Simulation summary

| Compound | Symmetry | Case | Theory | Remark | Result |
|---|---|---|---|---|---|
| α-cristobalite SiO2(101) with 4.9 single silanols per nm² | - | band of the O-H stretch of OH bonded to Hf and Si (one mode per cell) at the reacting site after the step O-H* + Hf(OiPr)4 → O-Hf(OiPr)3* + iPrOH, 1.6 nm² cell | r²SCAN+rVV10 | not checked against measurements; the product may have lower forms | infrared intensity (per cell, field normal to the surface) 10 km/mol |
| monoclinic HfO2 | P21/c | Ca on Hf's site next to interstitial H, net spin 1 μB at charge -2 and 0 μB at charge -3, in a metastable form at charge -2 | DD-r²SCAN | one charge is never the lowest (negative U); the pair isn't bound at some charges; such values missed their lab check | emission width at 0 K (electron capture at charge -2) 0.62 eV |
| bare m-ZrO2(-111) surface | - | surface Zr atom (bonded to 6 O, and to Cl of the adsorbate; 0.9 Å below the adsorbate-free surface's top heavy atom; one of 2 alike) beside intact adsorbed SiCl4, coverage 0.75 per nm² | r²SCAN+rVV10 | at best metastable, as a reacted form is lower | shortest bond length Zr-O 2.05 Å; longest bond length Zr-O 2.29 Å; bond length Zr-Cl (to the adsorbate) 2.68 Å |
| Ruddlesden-Popper phase Sr5Ti4O13 with 2 La-for-Sr and 2 Sc-for-Ti substitutions per 2 formula units | - | lowest arrangement found, stress-free, space group P-1 | DD-PBE0 on r²SCAN+rVV10 geometries | not checked against measurements | calculated band gap 3.7 eV |
| gas-phase ligand-exchange reaction WBr5 + Al(CH3)2Cl → WBr4Cl + Al(CH3)2Br | - | - | ωB97M-V//ωB97X-D3(BJ) | not checked against measurements; strong spin-orbit coupling is left out | reaction enthalpy at 298 K 0.0 kJ/mol; Gibbs energy of reaction at 100 °C and 1 bar -0.6 kJ/mol; Gibbs energy of reaction at 200 °C and 1 bar -0.9 kJ/mol; Gibbs energy of reaction at 300 °C and 1 bar -1.2 kJ/mol; Gibbs energy of reaction at 400 °C and 1 bar -1.6 kJ/mol |
| alpha-Al2O3 | R-3c, rhombohedral | silicon-for-aluminum substitution complexed with hydrogen in an interstitial position, net spin 0 μB at charge +2 and 1 μB at charge +1 | HISS | it has rearranged away from the named sites; one charge is never the lowest (negative U); the pair isn't bound at some charges; one vibration describes it poorly; from an extrapolated curve; such values missed their lab check | Huang Rhys factor (charge +1, from the geometry of charge +2) 59 |
| reaction MoCp2Cl2(g) + 6 H2(g) → Mo(s) + 5 C2H4(g) + 2 HCl(g) | - | - | optB88-vdW//rev-vdW-DF2 | this method missed its lab check, putting depositions too far uphill | electronic reaction energy 0.96 eV; reaction free energy with each gas at 1 bar (200 °C) 0.57 eV; reaction free energy with each gas at 1 bar (300 °C) 0.36 eV; reaction free energy with each gas at 1 bar (400 °C) 0.17 eV |
| β-phase Si3N4 (0001) surface with areal densities of 6.0 NH2/nm² and 6.0 NH/nm² | - | band of the antisymmetric Si-N stretch of NH bonded to two Si (one mode per cell) at the reacting site before the step N-H* + Hf(NMe2)4 → N-Hf(NMe2)3* + HNMe2, 1.5 nm² cell | r²SCAN+rVV10 | not checked against measurements; less sure, as it couples to atoms that were held | infrared intensity (per cell, field normal to the surface) 3.3 km/mol |
| GaN(10-10) surface with every topmost Ga capped by one NH2 and every topmost N by one H | - | Cl atom (bonded to Hf; one of 2 alike) of intact adsorbed HfCl4, coverage 1.01 per nm² | r²SCAN on r²SCAN+rVV10 geometries | - | Bader charge of Cl (ground state) -0.63 e; Bader charge of Cl (with the core hole, counting its charge) 0.09 e; adsorbate's gain of Bader electrons with the core hole (which overstates the charge transfer) 0.16 |
| CaF2 | Fm-3m | O on F's site, net spin 1 μB at charge 0 and 0 μB at charge -1 | HSE06 + one-dimensional multiphonon theory | from an extrapolated curve; other routes probably dominate; such values missed their lab check badly, and real capture can be far faster | direct multiphonon capture cross-section at 300 K (hole capture at charge -1) 3.9e-22 cm²; direct multiphonon capture cross-section at 150 K (hole capture at charge -1) 1.8e-23 cm²; direct multiphonon capture cross-section at 450 K (hole capture at charge -1) 8.2e-21 cm²; direct multiphonon capture coefficient at 300 K (hole capture at charge -1) 2.5e-15 cm³/s; activation energy of the capture cross-section near 300 K (hole capture at charge -1) 0.18 eV |
| gas-phase addition MoO2Br2 + SiCl(CH3)3 → MoO(Si(CH3)3(O))Br2Cl | - | - | transition-state theory with Eckart tunneling on ωB97M-V//ωB97X-D3(BJ) | not checked against measurements; may be far slower at low pressure | log10 of the rate constant in cm³ molecule⁻¹ s⁻¹ (100 °C, high-pressure limit) -28.2; log10 of the rate constant in cm³ molecule⁻¹ s⁻¹ (200 °C, high-pressure limit) -25.6; log10 of the rate constant in cm³ molecule⁻¹ s⁻¹ (300 °C, high-pressure limit) -23.8; log10 of the rate constant in cm³ molecule⁻¹ s⁻¹ (400 °C, high-pressure limit) -22.6 |
| amorphous Ga-Zn-O with Ga:Zn = 1:2 | - | O atom (bonded to 3 Zn; 2.98 Å from the defect) at interstitial H (charge +1; as a hydroxyl; nearest metals Zn at 2.5 Å, Ga at 2.5 Å, Zn at 2.6 Å, Zn at 2.9 Å and Zn at 3.1 Å) | r2SCAN | not checked against measurements; a learned potential made the glass; without the cell's charged background, about 0.2 eV higher per unit of positive charge; with the core hole its sign may differ | initial-state O 1s binding-energy shift (relative to its element's mean in the defect-free film) -0.83 eV; initial-state O 1s binding-energy shift (relative to the same atom without the defect) 0.11 eV |
| orthorhombic TiSi2 | Fddd, orthorhombic | suspended (010)-oriented film, 0.62 nm in thickness,, with a the shortest axis and c the longest, 9 atomic layers, both faces Si-terminated and cut 0.72 Å above the next Ti layer, with 4.9 N atoms/nm² adsorbed in an ordered layer on the top face | r2SCAN | partly reconstructed from the ideal cut | height of N above the film's highest atom 0.62 Å; shortest distance from adsorbed N to Si 1.65 Å; shortest distance from adsorbed N to Ti 1.82 Å |
| single Nb atom on freestanding pristine monolayer 1T-PtS2 | - | - | r²SCAN+rVV10 | this method missed its lab check; at its deepest site the atom has taken the place of one Pt, which it pushed off | binding energy (at its deepest site, against the free atom, positive if bound) 6.42 eV; energy relative to bulk Nb (at its deepest site) 0.34 eV |
| ALD surface step RhF6* + H* → RhF5* + HF* on Rh(111) with 9.9 nm⁻² of preadsorbed H | - | 1.01 nm² cell | RPBE//rev-vdW-DF2 | the barrier may be too low, as DFT didn't follow the whole path; DFT didn't follow the whole path | activation barrier from the separately adsorbed reactants 0.78 eV |
| perovskite BaZrO3 with 1 Al_Zr and 1 Ta_Zr substitutions in 8 formula units | - | lowest arrangement found, stress-free, space group Pm-3m | PBEsol | not checked against measurements; its symmetry isn't settled | lowest zone-center optical phonon (40-atom cell, no LO-TO splitting) 24 cm-1; highest zone-center optical phonon (40-atom cell, no LO-TO splitting) 826 cm-1 |
| polar orthorhombic (Pca21) Hf0.5Zr0.5O2 with Al on 6.25% of the cation sites and P on 6.25% of the cation sites | - | stress-free, one quasi-random Hf14Zr14Al2P2O64 cell | HSE06 | not checked against measurements | calculated band gap (counting any defect levels) 5.5 eV |
| H-covered Ru(0001) (θ = 1 ML, fcc sites) | - | C atom (bonded to 3 H and N; one of 8 alike) of intact adsorbed Hf(NMe2)4, coverage 0.99 per nm² | r²SCAN ΔSCF on r²SCAN+rVV10 geometries | not checked against measurements; partly dissociated, with a bond stretched by over 18%; a bond of the surface opens | core-level C 1s binding-energy shift (relative to C bonded to 3 H and N in gaseous Hf(NMe2)4, a mean over 8 such atoms, after adding the adsorbate-free surface's work function) -0.63 eV; initial-state part of the C 1s shift (relative to C bonded to 3 H and N in gaseous Hf(NMe2)4, a mean over 8 such atoms, after adding the adsorbate-free surface's work function) 1.02 eV; final-state (screening) part of the C 1s shift (relative to C bonded to 3 H and N in gaseous Hf(NMe2)4, a mean over 8 such atoms, after adding the adsorbate-free surface's work function) -1.65 eV |
| 4H-SiC | - | nickel in an interstitial position, 4H polytype, charge +1, 1 unpaired electron | r2SCAN | rough, as its electronic state depends on the k-points | distance from Ni to Si (the nearest Si) 2.22 Å; stretching force constant between Ni and Si (the nearest Si) 6.8 eV/Å²; distance from Ni to Si (the 2nd nearest Si) 2.23 Å; stretching force constant between Ni and Si (the 2nd nearest Si) 7.4 eV/Å²; distance from Ni to Si (the 3rd nearest Si) 2.23 Å; stretching force constant between Ni and Si (the 3rd nearest Si) 6.3 eV/Å² |
| GaEt3 adsorbed on fluorinated rutile SnO2(110), with 4.7 terminal F and 4.7 bridging F per nm² | - | coverage 0.78 per nm², intact | r²SCAN+rVV10 | not checked against measurements; the gap nearly closes, so it's sensitive to the cell and method; depends on the slab's thickness; at best metastable, as a reacted form is lower in r2SCAN+rVV10 | adsorption energy (negative if bound) -1.60 eV |
| InSb | - | silver in an interstitial position | HSE06 + a hydrogenic model with r²SCAN's band mass | an unsure finite-size correction; a lower state may be missing; spin-orbit coupling matters here, and is left out; less sure for a partly filled d or f shell; this method missed its lab check | transition level above valence band (+1/0) 0.36 eV; transition level below conduction band (+1/0) 0.00 eV |
| Si/Ce-codoped ZrO2 in the antipolar Pbca phase, 6.25 cation% Si and 6.25 cation% Ce | - | stress-free, one quasi-random Zr28Si2Ce2O64 cell | LDA | not checked against measurements | energy relative to the polar Pca21 phase 7.8 meV per formula unit |
| zinc blende ZnS | - | aluminum-for-zinc substitution complexed with a sodium-for-zinc substitution, charge 0 | r2SCAN | such values missed their lab check, which had only other elements | initial-state Zn 2p binding-energy shift from the perfect crystal (mean over 2 atoms 5.1 Å from the defect's centre, the lower in value of 2 sorts there) -0.19 eV; initial-state Zn 2p binding-energy shift from the perfect crystal (mean over 2 atoms 5.1 Å from the defect's centre, the higher in value of 2 sorts there) 0.19 eV; initial-state Zn 2p binding-energy shift from the perfect crystal (one atom 5.8 Å from the defect's centre, the lower in value of 2 sorts there) -0.22 eV; initial-state Zn 2p binding-energy shift from the perfect crystal (one atom 5.8 Å from the defect's centre, the higher in value of 2 sorts there) 0.19 eV |
| the reaction CH3C* → CH2C* + H* on Al/Cu-terminated θ-CuAl2(101) | - | - | harmonic transition-state theory on r²SCAN+rVV10//rev-vdW-DF2 | the same calculation in rev-vdW-DF2 missed its lab check on barriers; the surface itself rearranges | log10 of the backward rate constant in s⁻¹ (300 °C, per site at unit coverages) 5.9 |
| isolated slab with 6 metal-atom layers built from bulk antipolar Pbca ZrO2 in the (001) orientation | - | indexed on a 10.1 × 5.3 × 5.1 Å cell, bare, doped with 2 Al for Zr and 1 O vacancy per 53 Å² cell, dopants in the second cation layer | PBEsol on r²SCAN+rVV10 geometries | the same calculation in r2SCAN+rVV10 missed its lab check; includes a lasting rearrangement of the host; the doped film is only metastable with the dopants in the middle; includes a rearrangement of a face with the dopants in the middle | segregation energy from the film's middle (negative if favorable) -0.722 eV per Al |
| Ge(100)-(2×1), with one OH and one H on each dimer, and every OH on the same side of the row | - | band of the bend of GeH bonded to three Ge (6 modes per cell) at the reacting site after the step O-H* + HfCl4 → O-HfCl3* + HCl, 1.3 nm² cell | rev-vdW-DF2 | not checked against measurements; the product may have lower forms | infrared intensity (per cell, field normal to the surface) 2.4 km/mol |
| Pt(CH3)2(CO)2* dissociation into Pt(CH3)(CO)2* and CH3* on Pt(111) | - | - | RPBE//rev-vdW-DF2 | this method puts whole depositions too far uphill; a ligand is bound by another atom than usual | reaction energy (each species adsorbed separately) -0.17 eV |
| diffusion of Mg within the plane of the Σ3 (111)/[1-10] symmetric tilt GB of FCC Al | - | - | r2SCAN | this method missed its lab check | energy of the substitutional Mg above the most stable state of Mg there 0.00 eV; energy of the pair of substitutional Mg and a vacancy on Al sites above the most stable state of Mg there 0.66 eV |
| amorphous In-Zn oxide (In:Zn = 1:2) | - | In atom (bonded to 6 O at 2.09 to 2.38 Å), defect-free, quenched sample 4 | LAK on r²SCAN geometries | such values missed their lab check, which had only other elements; a learned potential made the glass | quadrupole coupling C_Q of ¹¹⁵In 213 MHz |
| crystalline InGaZnO4 (R3m) containing 4.9×10²⁰ cm⁻³ of substitutional Hf on 4% of the In positions | - | crystal with Ga and Zn in separate layers, periodic array of neutral dopants, at the undoped r2SCAN lattice, site symmetry 3m, no spin-orbit coupling | TASK on r²SCAN geometries | not checked against measurements; another form is close in energy, and other methods may prefer it | Fermi level above the conduction band edge (undoped host with as many electrons in rigid bands) 0.714 eV; density of states at the Fermi level (undoped host with as many electrons in rigid bands) 1.2e+21 per eV per cm³ |
| reaction Ir(EtCp)(chd)* → Ir(cyclo[C(CHCH3)CHCHCHCH])(chd)* + H* on Ir(111) | - | chd: 1,3-cyclohexadiene | harmonic transition-state theory on r²SCAN+rVV10//rev-vdW-DF2 | the same calculation in rev-vdW-DF2 missed its lab check on barriers; an adsorbate's ring lies on the surface, and has nearly left its metal | log10 of the backward rate constant in s⁻¹ (300 °C, per site at unit coverages) -19.7 |
| cubic CoSi | P2_13, cubic | phosphorus hopping between interstitial positions, at rest P takes a site of Si and pushes that atom out, under 1 bar of P2, as if the solution stayed dilute and no compound formed | PBEsol + harmonic transition-state theory on rescaled r²SCAN geometries and vibrations | not checked against measurements; one hop wasn't confirmed by a DFT saddle, so a barrier may be higher; reaching this path from the most stable site may cost more | log10 of the permeability in atoms/(m s) (100 °C) -52.8; log10 of the permeability in atoms/(m s) (400 °C) -21.5; log10 of the permeability in atoms/(m s) (800 °C) -7.0 |